Calculated properties

Compound  Symmetry  Case  Functional  Remark  Result
Ca2HgO3  Immm  -  HSE06  -  computed band gap 1.79 eV
hafnium manganese oxide (HfMn<sub>5</sub>O<sub>6</sub>)  P-6, #174  -  r2SCAN  not the ground state  magnetic moment 1.92 μB per atom
MgNi2H3  Cmce  (110) surface, 4.0 Å film  r2SCAN  -  surface energy 1.03 J/m²
AlB2-type HfB<sub>2</sub>  P6/mmm, #191  Mo<sub>Hf</sub> defect, substitution level 1/8  LDA+SOC  -  substitution energy 2.28 eV
ordered Sn<sub>0.5</sub>Ge<sub>0.5</sub>SSe  P3m1, #156  Sb<sub>Se</sub> defect (next to 3 Ge), substitution level 1/8  HSE06+D3(BJ)  -  computed gap between filled and empty levels 0.000 eV
rhombohedral Y<sub>2</sub>Fe<sub>17</sub>N<sub>3</sub>  -  V<sub>Fe</sub>[0] defect (site 2 of 4), cell size N<sub>atoms</sub> = 44  HSE06  -  net spin moment of the cell 94.03 μB; largest spin moment on one atom 3.235 μB
intermetallic AuCu<sub>5</sub>  Cmmm, #65  (100) face, slab thickness = 5.5 Å  r2SCAN  -  mean distance to the nearest neighbour 2.514 Å; distance between the film's outermost nuclei 3.837 Å; shortest distance between two atoms 2.463 Å
La5Ir2Zn5  -  (100) film, about 12 Å thick (on the ordered crystal's own axes)  SG4  -  density of states within about 0.2 eV of the Fermi level 0.857 states/eV per atom
Ni6In2C  P4/mmm  neutral Ni vacancy (12-fold site), 36-atom cell  MS1  -  density of states within about 0.4 eV of the Fermi level 0.609 states/eV per atom
intermetallic Ir<sub>3</sub>Co  C2/m, #12  -  PBEsol  -  density of states within about 0.4 eV of the Fermi level 1.067 states/eV per atom; spin polarisation near the Fermi level -11.86 %; largest spin moment on one atom 1.505 μB
MgZr2Sn  I4/mmm  (100) surface, 4.3 Å film  PBEsol  -  work function 3.73 eV
Li<sub>4</sub>SO<sub>3</sub>H<sub>4</sub>  Pm, #6  -  PBEsol  doubtful: the cell and its end members may not have kept one structure  energy of mixing from LiOH and LiSH in the Ama2 structure 29.49 meV/atom
ordered Cs<sub>0.25</sub>K<sub>0.75</sub>HfTe<sub>2</sub>  R3m, #160  -  r2SCAN  -  density 6.421 g/cm³; mean distance to the nearest neighbour 3.070 Å; lattice constant a 8.294 Å; lattice constant c 25.85 Å; mean distance from K to its 6 nearest neighbours 3.536 Å; mean distance from Cs to its 6 nearest neighbours 3.598 Å
MnNiSeS<sub>3</sub>  Cm, #8  -  PET-OMat-S (machine-learned potential)  doubtful: it includes the strain energy of another functional's geometry  energy of mixing from MnNiS4 and MnNiSe4 in the C2/m structure 5.367 meV/atom
D019 Co3Pt  P63/mmc  (0001) surface, 4.1 Å film  r2SCAN+SOC  -  magnetic moment 1.64 μB per atom
YCo2Ga2  I4/mmm  (100) surface, 6.0 Å film  r2SCAN  -  surface energy 2.03 J/m²
LaPbSbO<sub>6</sub>  P312, #149  (11-20) face, slab thickness = 8.2 Å  PBEsol  -  ionization energy 6.84 eV
calcium yttrium selenide (Ca<sub>4</sub>YSe<sub>5</sub>)  I4/mmm, #139  V<sub>Ca</sub>[0] defect (site 1 of 2), cell size N<sub>atoms</sub> = 30  r2SCAN  -  mean outward shift of the defect site's first shell of neighbours 0.085 Å; largest shift of a host atom 0.193 Å
intermetallic Ir<sub>2</sub>PdSn<sub>4</sub>  R-3m, #166  Cd<sub>Sn</sub> defect (6-fold site), substitution level 1/16  optB88-vdW  -  density of states within about 0.4 eV of the Fermi level 0.449 states/eV per atom
intermetallic YRh<sub>3</sub>Cu<sub>2</sub>  P6/mmm, #191  Cu<sub>Rh</sub>[0] defect, 36-atom host supercell, chemical potentials taken from the elemental phases  r2SCAN  -  formation energy -0.10 eV
vanadium telluride (VTe<sub>2</sub>)  P-3m1, #164  Pt<sub>V</sub> defect, substitution level 1/9  HSE06  -  density of states within about 0.4 eV of the Fermi level 0.320 states/eV per atom; spin polarisation near the Fermi level 20.92 %; net spin moment of the cell 11.65 μB; largest spin moment on one atom 1.996 μB
alpha-PbO<sub>2</sub>  -  P<sub>O</sub> defect, substitution level 1/16  r2SCAN  -  substitution energy 1.96 eV
Ti4NbAl11  P4mm  Hf substituting for Nb, 1 in 4  SevenNet-0 (machine-learned potential)  -  substitution energy 0.20 eV
Na2BrCl  P4/mmm  -  WC  doubtful: it includes the strain energy of another functional's geometry  energy of mixing from NaCl and NaBr in the Fm-3m structure 11.64 meV/atom
lanthanum nickel gold antimonide (La<sub>2</sub>Ni<sub>4</sub>AuSb<sub>3</sub>)  P-4m2, #115  -  r2SCAN  -  density of states within about 0.4 eV of the Fermi level 0.543 states/eV per atom
intermetallic SrPd<sub>2</sub>Ga  P6<sub>3</sub>/mmc, #194  (10-10) face, slab thickness = 3.8 Å  HSE06  -  computed band gap 0.00 eV
BaAlSiF  P4/nmm, #129  V<sub>Ba</sub>[0] defect, cell size N<sub>atoms</sub> = 32  vdW-DF2  -  computed gap between filled and empty levels 0.000 eV
CaGeSeO<sub>6</sub>  P312, #149  (11-20) face, slab thickness = 9.8 Å  MS0  -  ionization energy 7.43 eV
tetra-auricupride (AuCu)  -  Ag<sub>Au</sub> defect, Ag doping level: 25%  LDA  -  density of states within about 0.4 eV of the Fermi level 0.291 states/eV per atom
Mg2Cd2S3Te  Cmmm  -  r2SCAN  -  density of states within about 0.4 eV of the Fermi level 0.072 states/eV per atom
intermetallic TiFePt<sub>2</sub>  P4/mmm, #123  Ni<sub>Fe</sub> defect, substitution level 1/8  LDA  doubtful: it includes the strain energy of another functional's geometry  substitution energy -0.37 eV
Cu4Zn2SiGeS8  Amm2  -  LAK  doubtful: it includes the strain energy of another functional's geometry  energy of mixing from Cu2ZnGeS4 and Cu2ZnSiS4 in the I-42m structure 1.416 meV/atom